Compound	Space group	Functional	Remark	KAu₂PSe₄–KAu₂AsSe₄ mixing energy (I222 endmembers as reference) [meV per atom]
K2Au4AsPSe8	P222	r²SCAN+D3(BJ)	doubtful: it includes the strain energy of another functional's geometry	0.263